DFT results

* Fe3Al in I4/mmm: r2SCAN electric field gradient Vzz at Al 0.15 ×10²¹ V/m², EFG asymmetry parameter η at the Al site 0.00, magnitude of e²qQ/h at the Al site 0.549 MHz, highest NQR transition frequency for Al 0.165 MHz
* Cs4Au2BiSb in Amm2: r2SCAN+rVV10 nearest-neighbour bond length d(Au–Sb) 2.65 angstrom, nearest-neighbour bond length d(Au–Bi) 2.74 angstrom, nearest-neighbour bond length d(Cs–Au) 3.64 angstrom
* Ba4Au3Sn in Pmm2: r2SCAN density of states at the Fermi energy including spin-orbit interaction 0.67 per eV per atom
* (O2)SnF5 in C2: r2SCAN+rVV10 energy separation between the spin-up and spin-down valence band maxima 0.39 eV, spin splitting between the conduction band edges 0.66 eV
* HgIn2Cl2 in P2_1/m: r2SCAN+rVV10 formation energy -0.76 eV/atom
* La3GeP in Pmmn: r2SCAN+rVV10 elastic constant C44 14.2 GPa, elastic constant C55 36.9 GPa, elastic constant C66 32.5 GPa
* Cs2AgAt5 in Fmmm: r2SCAN+rVV10 hull distance 44 meV atom⁻¹, volumetric mass density 6.05 g/cm³, formation energy E_f calculated with spin–orbit coupling (SOC) -0.737 eV/atom
* Ti4SbN2S in P-6m2: r2SCAN ⟨V_Bader⟩(Ti) 9.3 Å³, ⟨V_Bader⟩(Sb) 25.5 Å³, ⟨V_Bader⟩(N) 12.2 Å³, ⟨V_Bader⟩(S) 19.4 Å³
* CaAs2O6 in C2/c: HSE06 calculated minimum direct band gap 4.89 eV, calculated fundamental gap including spin–orbit effects 4.89 eV
* KTl2TcBr8 in P2/m: r2SCAN+rVV10 Tl atomic magnetic moment μ(Tl) -0.06 μB, Tc atomic magnetic moment μ(Tc) 1.93 μB
* chalcopyrite BeSnP2: r2SCAN G 55.2 GPa, E-modulus 134 GPa, Poisson's ratio 0.22, volumetric mass density 3.96 g/cm³, inverse volume compressibility 79.0 GPa, elastic anisotropy index Aᵁ 0.33
* NaAmO2 in I41/amd: r2SCAN formation energy -2.60 eV/atom
* Na2LiPuBr6 in R3: r2SCAN+rVV10 me* along c 28 m₀
* ZrNb2Sb in Cmcm: r2SCAN abs. cross section per particle volume (small sphere in water, 400–700 nm) 13 μm²/μm³, abs. cross section per particle volume (small sphere in water, 700–1350 nm) 4.8 μm²/μm³
* EuGeF6 in Fm-3m: r2SCAN shifted to the HSE06 gap optical absorption coefficient for vertical transitions at a wavelength of 589 nm 0.00 per μm, ideal PCE at 0.5 μm absorber thickness (direct transitions only) 12.7 %
* Ag3Mn4ZrO12 in Im-3: r2SCAN+U unscreened free-carrier plasma energy ħω_p 2.58 eV, solar absorptivity of the opaque material 67 %, VLT (10 nm film) 49 %, average interband contribution to Im(ε) in the 800–2500 nm range 8.5
* Lu2MgS4 thiospinel: r2SCAN occupation n_5d per Lu atom 1.8, occupation n_4f per Lu atom 14, occupied Lu 4f band center relative to the valence band maximum -3.56 eV, occupation n_3p per S atom 4.9, occupied S 3p band center relative to the valence band maximum -1.87 eV
* Ba2MgZn3Sn4 in P-4m2: r2SCAN ⟨V_Bader⟩(Ba) 28.1 Å³, ⟨V_Bader⟩(Mg) 7.8 Å³, ⟨V_Bader⟩(Zn) 20.2 Å³, ⟨V_Bader⟩(Sn) 34.8 Å³
* Mn4(C2O4)(PO4)2·2H2O in P2_1/c: r2SCAN+U+rVV10 me* along c 28 m₀
* Ta4CN3 in Pm-3m: r2SCAN mean atomic volume 10.7 Å3/atom
* RbLiZnO2 in I-4m2: r2SCAN average electron effective mass 0.36 m₀
* Cu3FeS4 in P-43m: r2SCAN bulk modulus K 44 GPa
* CsRb2CdF5 in Immm: r2SCAN occupation n_5p per Cs atom 5.9, occupied Cs 5p band center relative to the valence band maximum -5.68 eV, occupation n_4p per Rb atom 6.0, occupied Rb 4p band center relative to the valence band maximum -7.93 eV, occupation n_4d per Cd atom 9.9, occupied Cd 4d band center relative to the valence band maximum -4.92 eV
* Mo6Cr7 in R-3m: r2SCAN (remark: metallic, and in good metals electrons carry most of the heat) Pugh's ductility index (B/G) 3.51, vl 6.49 km s⁻¹, transverse sound velocity 2.95 km s⁻¹, average sound velocity 3.33 km s⁻¹, characteristic Debye temperature Θ 416 K, glass limit of κ_lat 1.2 W m-1 K-1